Computed values

5-atom Zn cluster on the Rh(111) surface (lowest flat-lying form) was studied in PBEsol, where its closest Zn···Zn contact within the cluster equals 2.66 Å, its shortest interatomic distance to Rh in the surface equals 2.51 Å, its Q_Bader of the cluster equals 1.13 e, its Hirshfeld net spin population N↑ − N↓ of the cluster equals 0.0 Bohr magnetons and its cluster/support interaction energy with the isolated cluster kept at its adsorbed geometry (positive for attraction) equals 9.60 eV.

monolayer MoSe2 with an adsorbed Zn_2 cluster (lowest flat-lying form) was studied in r2SCAN+rVV10, where its closest Zn···Zn contact within the cluster equals 2.73 Å, its shortest interatomic distance to Se in the surface equals 3.12 Å, its Q_Bader of the cluster equals 0.20 e, its Hirshfeld net spin population N↑ − N↓ of the cluster equals 0.0 Bohr magnetons and its cluster/support interaction energy with the isolated cluster kept at its adsorbed geometry (positive for attraction) equals 0.57 eV.

3-atom Zn cluster on the Cu(100) surface (lowest heaped or upright form) was studied in r2SCAN+rVV10, where its closest Zn···Zn contact within the cluster equals 2.56 Å, its shortest interatomic distance to Cu in the surface equals 2.42 Å, its Q_Bader of the cluster equals 0.27 e, its Hirshfeld net spin population N↑ − N↓ of the cluster equals 0.0 Bohr magnetons and its cluster/support interaction energy with the isolated cluster kept at its adsorbed geometry (positive for attraction) equals 3.78 eV.